According to DFT-PBEsol, an ordered Mg₀.₂Zn₀.₈S₀.₂Se₀.₈(11-20) slab (R3m, no. 160) (thickness t = 4.0 Å) has a mean nearest-neighbour distance of 2.344 Å, a slab thickness between the outermost nuclei of 2.778 Å and a minimum nearest-neighbour distance of 2.241 Å.
According to rSCAN, a (001) surface slab of AlN (aluminum nitride) (about 8 Å thick, with gallium in place of the outermost aluminum) has a CBM depth below vacuum of 3.15 eV.
At the PET-MAD-S 1.6 (machine-learned potential) level, PtCuAl₂ (P2₁, no. 4) shows a formation energy per atom of -0.70 eV atom⁻¹.
At the DFT-PBEsol level, a neutral antimony monovacancy (8-fold site) in CaSb₂ (calcium diantimonide) (P2₁/m, no. 11) (24-atom supercell) shows a density of electronic states g(E) within roughly 0.4 eV on either side of the Fermi level of 0.305 states/eV per atom.
At the DFT-PBE level, tin at the antimony position (next to 2 Ga and 2 In) in ordered In₀.₂₅Ga₀.₇₅Sb (Amm2, no. 38) (Sn doping level: 12.5%) shows a unit cell dimension a of 4.436 Å, a lattice parameter b of 8.953 Å, a c of 12.67 Å, a mean dopant–neighbour distance over the 4 closest atoms of 2.707 Å and a relative variation of the volume per atom of -0.059 %.
According to PET-OMat-S (machine-learned potential), the (100) surface of Cr2In (I4/mmm) (9.0 Å film) has a surface energy of 1.60 J/m².
According to PBE+D3(BJ), ordered HfSe₀.₇₅S₁.₂₅ (Cm, no. 8) has a unit cell dimension a of 12.63 Å, a lattice parameter b of 7.298 Å, a c of 5.932 Å, a theoretical density of 6.748 g/cm3, a mean nearest-neighbour distance of 2.566 Å and a lattice parameter β (conventional cell) of 90.42 degrees.
According to rev-vdW-DF2, an isolated sheet of r-boron nitride (2L) (remark: doubtful) has an average electron effective mass of 0.51 m_e.
At the DFT (LDA) level, cadmium at the aluminum position in ordered In₀.₅Al₀.₅N (P3m1, no. 156) (substituted fraction x = 1/9) (remark: doubtful: it includes the strain energy of another functional's geometry) shows an energy of substitution of 4.75 eV.
According to DFT-PBE, rhombohedral Sb (R-3m) has a density of electronic states g(E) within roughly 0.4 eV on either side of the Fermi level of 0.185 states/eV per atom.
According to DFT-PBEsol, a RhPd₂(0001) slab (P-3m1, no. 164) (thickness t = 20.2 Å) has a work function Φ of 5.23 eV.
According to DFT-PBE, the (111) surface of Co (Fm-3m) (4.0 Å film) has a density of states at the Fermi level of 0.735 states/eV per atom, a spin polarisation of the electronic states near the Fermi level of -58.12 % and a maximum local spin moment of 1.724 μ_B.
At the DFT-PBEsol level, a neutral oxygen monovacancy (site 2 of 6) in CaZn₅O₆ (P3m1, no. 156) (36-atom supercell) shows an average outward relaxation of the first-neighbor shell around the defect of -0.184 Å and a maximum atomic displacement in the host lattice of 0.332 Å.
According to PET-OMat-S (machine-learned potential), a neutral Y vacancy in Y2Sc3N5 (R-3m) (30-atom cell, from the pure elements) has a defect formation energy of 8.08 eV.
According to DFT-PBEsol, an AuCuSn₂(11-20) slab (P-3m1, no. 164) (thickness t = 8.6 Å) (remark: doubtful: it includes the strain energy of another functional's geometry) has a surface energy of 0.88 J/m².
According to DFT-PBEsol, the (101) surface of CuO (P42/mmc) (7.6 Å film) has a work function Φ of 5.43 eV. Experiment gives CuO (C2/c) a work function of 5.34 eV (photoemission).
At the vdW-DF-cx level, HfSiZrTiO₈ (Pmm2, no. 25) (remark: doubtful: the cell and its end members may not have kept one structure) shows an enthalpy of mixing ΔH_mix from the Pmm2 end members Hf₂ZrTiO₈ and Si₂ZrTiO₈ of 44.26 meV per atom.
According to r²SCAN+D3(BJ), an In₃NAs₂(11-20) slab (P3m1, no. 156) (thickness t = 6.0 Å) (remark: doubtful: it includes the strain energy of another functional's geometry) has a surface energy of 0.61 J/m².
According to DFT-PBEsol, a neutral bismuth-on-aluminum antisite in InAlAsBi (Pmm2, no. 25) (32 atoms per supercell, pure elements as reference) has a defect formation energy of 1.11 eV.
At the DFT-PBEsol level, a LiAg₃(0001) slab (P6₃/mmc, no. 194) (thickness t = 11.7 Å) shows a mean nearest-neighbour distance of 2.791 Å, a slab thickness between the outermost nuclei of 9.516 Å and a minimum nearest-neighbour distance of 2.777 Å.
At the DFT-PBE level, ordered In₀.₅GaAl₀.₅O₃ (R3, no. 146) shows a unit cell dimension a of 5.134 Å and a c of 13.62 Å.
According to DFT-PBE, the (100) surface of CaMn2Ge2 (I4/mmm) (3.9 Å film) has a work function Φ of 3.64 eV.
According to rSCAN, a NbRuAl₂(100) slab (I-4m2, no. 119) (thickness t = 5.9 Å) has a theoretical energy band gap of 0.00 eV.
According to PBEsol+D3(BJ), a neutral indium monovacancy in ordered InGa₀.₅Al₀.₅O₃ (P-6m2, no. 187) (30-atom supercell) has a net μ_spin per cell of 3 μ_B and a maximum local spin moment of 0.358 μ_B.